| compound | space group | functional | result |
|---|---|---|---|
| Sr-Ag-Au compound Sr6Ag3Au | P21/m, #11 | r2SCAN | resistivity times mean free path along worst axis 43.1 ×10⁻¹⁶ Ω m² |
| Mo-Rh-Pt compound Mo2Rh5Pt5 | C2/m, #12 | r2SCAN | resistivity times mean free path along worst axis 15.5 ×10⁻¹⁶ Ω m² |
| Y-Os compound Y3Os | Pnma, #62 | r2SCAN | resistivity times mean free path along worst axis 35.4 ×10⁻¹⁶ Ω m² |
| DyGa | Cmcm | r2SCAN | resistivity times mean free path along worst axis 30.4 ×10⁻¹⁶ Ω m²; spin polarisation of current 37 % |
| Hf-Ni-Pd compound Hf4NiPd | P4/mcc, #124 | r2SCAN | resistivity times mean free path along worst axis 45.7 ×10⁻¹⁶ Ω m² |
| La-Sc-Ag-In compound LaSc2Ag2In2 | R-3m, #166 | r2SCAN | resistivity times mean free path along worst axis 41.5 ×10⁻¹⁶ Ω m² |
| Pd6Ag5Zn | Cmmm | r2SCAN | resistivity times mean free path along worst axis 13.0 ×10⁻¹⁶ Ω m² |
| YPt2Ge | Cmcm | r2SCAN | resistivity times mean free path along worst axis 33.1 ×10⁻¹⁶ Ω m² |